First-principles data

CH3-functionalized a-SiO2 with 4.1 Si-CH3 sites per nm², C atom (in a molecule with no bond to the surface; bonded to 3 H and Hf) of intact adsorbed Hf(MeCp)2Me(OMe), adsorbed at an areal density of 0.69/nm² by PBEsol ΔSCF on r2SCAN+rVV10 geometries (remark: its lab check passed, but had no case like this; one small patch, and a learned potential made the glass) => C 1s binding energy (referenced to the vacuum level of the adsorbate-free surface, calibrated to one measured line) 287.58 eV
the reaction SiCl3N(CH3)2* → N(CH3)2* + SiCl3* on Si-terminated Mo5Si3(110) by optB88-vdW//rev-vdW-DF2 (remark: not checked against measurements) => ΔE of reaction with adsorbates at infinite separation -1.22 eV
Ru (space group P6_3/mmc), unsupported Ø 0.94 nm nanowire with [10-10] axial orientation, made, 24 atoms/cell, 300 K, I ∥ wire axis by DFT (r2SCAN) (remark: not checked against measurements; magnetic here, unlike the bulk, perhaps spuriously; functionals differ widely on its moments) => conductance in the ballistic limit (Fermi energy shifted by -0.2 eV) 6.83 G₀, conductance in the ballistic limit (Fermi energy shifted by -0.1 eV) 6.40 G₀, conductance in the ballistic limit (Fermi energy shifted by +0.1 eV) 6.39 G₀, conductance in the ballistic limit (Fermi energy shifted by +0.2 eV) 6.04 G₀
the reaction H2O* + Cl* → HCl* + OH* on Al-terminated Al3Ta(110) by r2SCAN+rVV10//rev-vdW-DF2 (remark: the same calculation in rev-vdW-DF2 missed its lab check; a lower minimum lies just before the saddle) => transition-state energy relative to the separately adsorbed reactants 0.56 eV